Computed values

Task: estimate the harmonic transition-state theory on RPBE//rev-vdW-DF2 result for the reaction SiBr2I* → SiBrI* + Br* on Si/Ti-terminated C54-TiSi2(131) (axes a < b < c) (remark: a bond is so stretched that an adsorbate may be little more than its pieces).
Answer: log10 of the reverse rate constant in s⁻¹ at 300 °C, per site at unit coverages 1.0

Q: What does harmonic transition-state theory on rev-vdW-DF2 give for the reaction Ru(EtCp)(dmpd)* + O* → Ru(CH3C(CH2)CHC(CH2)CH2)(EtCp)* + OH* on Ru(10-15) (dmpd: 2,4-dimethylpentadienyl) (remark: this method missed its lab check on barriers; an adsorbate's ring lies on the surface, and has nearly left its metal; the barrier may be far too high, as the path may not begin at the reactant's lowest pose)?
A: The log10 of the reverse rate constant in s⁻¹ at 300 °C, per site at unit coverages is -10.2.

Q: What does harmonic transition-state theory on RPBE//rev-vdW-DF2 give for CH3OH* dissociation to CH2OH* + H* on F/Rh(111) with 11.9 F atoms/nm² (A = 1.01 nm²) (remark: includes a transfer of charge that depends on the cell, and is probably overstated; the barrier may be too high, as the path starts above the reactants' lowest state; only an estimate, as no saddle converged)?
A: The log10 of the reverse rate constant in s⁻¹ at 300 °C, per site at unit coverages is -2.4.

Task: estimate the harmonic transition-state theory on rev-vdW-DF2 result for ZnI_ads → Zn_ads + I_ads on the (110) surface of molybdenum (remark: this method missed its lab check on barriers).
Answer: log10 of the reverse rate constant in s⁻¹ at 300 °C, per site at unit coverages 10.1

Q: What does harmonic transition-state theory on RPBE//rev-vdW-DF2 give for the reaction Ir(CH2CHCHCH2)(Cp)* → Ir(cyclo[CCHCHCHCH])(CH2CHCHCH2)* + H* on Ir(211) (remark: an adsorbate's ring lies on the surface, and has nearly left its metal)?
A: The log10 of the reverse rate constant in s⁻¹ at 300 °C, per site at unit coverages is -7.7.

Task: estimate the harmonic transition-state theory on optB88-vdW//rev-vdW-DF2 result for I transfer to the surface (SiH2I2* → SiH2I* + I*) on the Si-terminated CoSi2(111) slab with a preadsorbed Cl layer of 9.0 atoms nm⁻² (A = 1.12 nm²) (remark: the same calculation in rev-vdW-DF2 missed its lab check on clean surfaces' barriers; the surface itself rearranges; the layer rearranges into a higher form than its reference, and a lower one may exist; may include a further rebuilding of the surface; only an estimate, as no saddle converged).
Answer: log10 of the reverse rate constant in s⁻¹ at 300 °C, per site at unit coverages 4.0

Q: What does harmonic transition-state theory on r²SCAN+rVV10//rev-vdW-DF2 give for the reaction Ni(cyclo[CCHCHCHCH])(CH2CHCH2)* → Ni(CH2CHCH2)* + cyclo[CCHCHCHCH]* on Ni/Si-terminated NiSi(010) (axes b < a < c) (remark: the same calculation in rev-vdW-DF2 missed its lab check on barriers)?
A: The log10 of the reverse rate constant in s⁻¹ at 300 °C, per site at unit coverages is 1.5.

Task: estimate the harmonic transition-state theory on rev-vdW-DF2 result for the reaction AlH(CH3)2* → AlH(CH3)* + CH3* on Al-terminated RuAl(100) precovered with 1.9 dmbd per nm² (1.61 nm² cell, dmbd: 2,3-dimethylbutadiene) (remark: this method missed its lab check on clean surfaces' barriers; the program warned about an electronic state).
Answer: log10 of the reverse rate constant in s⁻¹ at 300 °C, per site at unit coverages 5.1